r2SCAN run on In1 Mg1 O4 V1 [Imma, #74], Pb-for-In substitution, site fraction 1/4 finished: density of states within about 0.4 eV of the Fermi level = 0.194 states/eV per atom, spin polarisation near the Fermi level = 99.95 %, net spin moment of the cell = 6.998 μB, largest spin moment on one atom = 1.674 μB
PBEsol run on MoNi14Ge [P4/mmm], neutral Ni vacancy (site 4 of 5), 32-atom cell finished: density of states within about 0.4 eV of the Fermi level = 1.444 states/eV per atom, spin polarisation near the Fermi level = -23.19 %, net spin moment of the cell = 5.772 μB, largest spin moment on one atom = 0.528 μB
r2SCAN run on Li2Ga22Ge3 [P1], middle pair (remark: doubtful) finished: density of states within about 0.4 eV of the Fermi level = 0.299 states/eV per atom
r2SCAN run on Mo1 Ni2 Si3 [R3m, #160], W-for-Mo substitution, site fraction 1/4 finished: density of states within about 0.4 eV of the Fermi level = 0.394 states/eV per atom
LDA run on Hg1 Pb3 Te4 [Pm-3m, #221] (remark: doubtful) finished: density of states within about 0.4 eV of the Fermi level = 0.349 states/eV per atom
rMS-RPBEl run on Ag2 Al3 Cu1 W2 [P4mm, #99], neutral antisite Cu on the Ag sublattice, periodic cell with 32 atoms finished: density of states within about 0.4 eV of the Fermi level = 0.594 states/eV per atom
HSEsol run on Te4 Ti5 [I4/m, #87], Cr-for-Ti substitution (12-fold site), site fraction 1/15 finished: density of states within about 0.4 eV of the Fermi level = 0.506 states/eV per atom
r2SCAN run on P1 Pd6 Sb2 [P31m, #157], neutral vacancy on the Pd sublattice (12-fold site), periodic cell with 27 atoms finished: density of states within about 0.4 eV of the Fermi level = 0.507 states/eV per atom